Calculated properties

With HSE06, we obtain for V_C in 4H-silicon carbide (4H polytype, charge +1, spin 1/2, on the quasi-cubic site of C, about Cs symmetry, nucleus: Si with 3 C at 1.86 to 1.91 Å, 3.04 Å from the atom with the most spin) (remark: the isotropic part lacks core polarization) a ²⁹Si principal hyperfine coupling constant (smallest in magnitude) of -79.9 MHz, a middle principal silicon-29 HFC value by magnitude of -81.8 MHz and a ²⁹Si HF tensor principal value Aii (largest in magnitude) of -121 MHz.

Calculations on a nearest-neighbor Ge_Si–O_i pair in low quartz (silicon dioxide) (charge +1, spin 1/2, about C1 symmetry, nucleus: Si with 4 O at 1.60 to 1.63 Å, 4.71 Å from the atom with the most spin) with HSE06 (remark: the isotropic part lacks core polarization) yield a ²⁹Si principal hyperfine coupling constant (smallest in magnitude) of -0.05 MHz, a middle principal silicon-29 HFC value by magnitude of -0.21 MHz and a ²⁹Si HF tensor principal value Aii (largest in magnitude) of -0.99 MHz.

With HSE06, we obtain for interstitial Si in diamond cubic Si (Fd-3m) (charge +1, spin 1/2, about C3v symmetry, nucleus: Si with 6 Si at 2.41 to 2.53 Å, part of the defect and with the most spin) (remark: this charge is never the stable one; the isotropic part lacks core polarization) a ²⁹Si principal hyperfine coupling constant (smallest in magnitude) of -53.9 MHz, a middle principal silicon-29 HFC value by magnitude of -53.9 MHz and a ²⁹Si HF tensor principal value Aii (largest in magnitude) of -143 MHz.

With HSE06, we obtain for C_Si in β-silicon nitride (charge -1, spin 1/2, about C1 symmetry, nucleus: Si with 4 N at 1.73 to 1.75 Å, 2.71 Å from the atom with the most spin) (remark: this charge is never the stable one; the isotropic part lacks core polarization) a ²⁹Si principal hyperfine coupling constant (smallest in magnitude) of -20.7 MHz, a middle principal silicon-29 HFC value by magnitude of -21.6 MHz and a ²⁹Si HF tensor principal value Aii (largest in magnitude) of -28.2 MHz.

Calculations on a nearest-neighbor P_Si–H_i pair in zinc-blende Si0.5Ge0.5 (an ordered alloy, charge +1, spin 1/2, about C3v symmetry, nucleus: Si with 4 Ge at 2.36 to 2.40 Å, 2.36 Å from the atom with the most spin, mean of 3 alike) with HSE06 (remark: this charge is never the stable one; the isotropic part lacks core polarization) yield a ²⁹Si principal hyperfine coupling constant (smallest in magnitude) of 8.63 MHz, a middle principal silicon-29 HFC value by magnitude of 10.7 MHz and a ²⁹Si HF tensor principal value Aii (largest in magnitude) of 12.0 MHz.

With HSE06, we obtain for a nearest-neighbor V_O–V_Si pair in sinoite (disilicon dinitride oxide) (charge -1, spin 1/2, about C1 symmetry, nucleus: Si with 1 O at 1.63 Å and 3 N at 1.69 to 1.76 Å, 1.69 Å from the atom with the most spin) (remark: the isotropic part lacks core polarization) a ²⁹Si principal hyperfine coupling constant (smallest in magnitude) of 27.6 MHz, a middle principal silicon-29 HFC value by magnitude of 34.0 MHz and a ²⁹Si HF tensor principal value Aii (largest in magnitude) of 35.0 MHz.

With HSE06, we obtain for P_Si in hafnium orthosilicate (I41/amd, tetragonal) (charge 0, spin 1/2, about C2 symmetry, nucleus: Si with 4 O at 1.62 to 1.63 Å, 5.5 Å from the atom with the most spin, mean of 2 alike) (remark: this charge is never the stable one; the isotropic part lacks core polarization) a ²⁹Si principal hyperfine coupling constant (smallest in magnitude) of -1.31 MHz, a middle principal silicon-29 HFC value by magnitude of -1.39 MHz and a ²⁹Si HF tensor principal value Aii (largest in magnitude) of -1.95 MHz.